Within r2SCAN meta-GGA, LaCu2Al2 [I4/mmm, tetragonal] is found to have an occupation n_3p per Al atom of 2.4 and a mean energy of the filled aluminum 3p states measured from the Fermi level of -2.84 eV.
Within r²SCAN+rVV10, Sr2MnNpSe5 [Cmc21, orthorhombic] is found to have an absolute local spin moment on Mn including SOC of 4.15 μB, an absolute local spin moment on Np including SOC of 2.99 μB and a net spin magnetic moment including spin–orbit interaction of 7.87 μB per formula unit.
Ti3Pt7 [C2/m, monoclinic] was studied in r2SCAN meta-GGA, where its spectral reflectance R(λ) at 450 nm equals 60 %, its spectral reflectance R(λ) at 550 nm equals 59 %, its spectral reflectance R(λ) at 633 nm equals 57 % and its spectral reflectance R(λ) at 650 nm equals 57 %.
Within r2SCAN meta-GGA, La3Ni6Zn5 [Immm, orthorhombic] is found to have a ρλ along the worst axis of 30.9 ×10⁻¹⁶ Ω m².
Nb5Sn [Cmmm] was studied in r2SCAN meta-GGA, where its electric field gradient (EFG) V_zz at tin nuclei equals -6.90 ×10²¹ V/m² and its η_Q(Sn) equals 0.91.
Within r²SCAN+U, Cs2Ni2Mo3O12 [P213, cubic] is found to have an electron DOS effective mass of 14 m_0, a CB effective density of states at 300 K of 1.3e+21 per cm³, a spacing of the two lowest conduction bands in the spin channel of the CBM of 0.00 eV, a hole effective mass of 48 m_0, a m*_DOS,h of 12 m_0 and a hole effective density of states (Nv) at 300 K of 1.1e+21 per cm³.
Within r2SCAN meta-GGA, Sr3Zn4Ge4 [Immm, orthorhombic] is found to have a N_4d(E_F) of Sr in states/(eV·Sr atom) of 0.19, a N_3d(E_F) of Zn in states/(eV·Zn atom) of 0.006, a N_4s(E_F) of Ge in states/(eV·Ge atom) of 0.023 and a N_4p(E_F) of Ge in states/(eV·Ge atom) of 0.22.
Within r²SCAN+rVV10, InGa3As4 [P-43m, cubic] is found to have a splitting of the top two valence bands of 0.00 eV.
La2CuScS5 [Pnma, orthorhombic] was studied in r2SCAN meta-GGA, where its ∂E_g/∂p equals -17.5 meV/GPa, its theoretical V(dE_g/dV) equals 1.44 eV, its theoretical dE_g^dir/d ln V equals 1.44 eV and its K equals 82.3 GPa.
ScTaNbO6 [P42nm, tetragonal] was studied in r2SCAN meta-GGA, where its bulk modulus divided by modulus of rigidity equals 2.35, its longitudinal acoustic velocity equals 7.36 km/s, its transverse speed of sound equals 3.84 km/s, its mean sound speed equals 4.29 km/s, its Debye characteristic temperature equals 560 K and its minimum phonon thermal conductivity equals 1.6 W m-1 K-1.
LiAgGa2Se4 [I-4, tetragonal] was studied in r2SCAN meta-GGA, where its hole effective mass m_h* in the (001) plane equals 1.1 m_0 and its hole eff. mass (c direction) equals 1.0 m_0.
SmNi4Sn2 [I4/mcm] was studied in r2SCAN meta-GGA (remark: 4f levels left out), where its theoretical band gap with SOC equals 0.00 eV.
Within r2SCAN meta-GGA, Pt7InP2 [I4/mmm] is found to have a minimum Pt–P interatomic distance of 2.39 angstrom and a minimum Pt–In interatomic distance of 2.80 angstrom.
Within r2SCAN meta-GGA, Cs2PtU3O12 [R-3m, rhombohedral] is found to have a ΔH_f of -2.7 eV per atom.
Within r2SCAN meta-GGA, Fe14GaGe [Cmmm, orthorhombic] is found to have a density of states at the Fermi level of 0.53 per eV per atom.
LaIrIn4 [Cmcm, orthorhombic] was studied in r2SCAN meta-GGA, where its density of states at the Fermi level equals 0.34 per eV per atom.